Simulation summary

We ran r²SCAN on the Zr-Lu pair (Zr$_{\mathrm{Hf}}$–Lu$_{\mathrm{Hf}}$) in m-HfO$_2$ (charge -1) and found that its O Bader charge (one atom, 0.7 Å from the defect center) is -1.31 e, its O Bader charge (one atom, 2.4 Å from the defect center) is -1.31 e, its mean Bader charge on 2 O atoms at 2.5 Å from the defect centre is -1.33 e, its Hf Bader charge (one atom, 2.7 Å from the defect center) is 2.65 e, its q$_{Bader}$(O) for one atom 2.9 Å from the defect center (lower of 2 distinct values at this distance) is -1.36 e and its Bader charge of one O atom 2.9 Å from the defect center (higher value of the 2 types at that distance) is -1.30 e.